BiSbSe3, freestanding sheet by LDA (remark: doubtful) → valence band maximum below the vacuum level 5.94 eV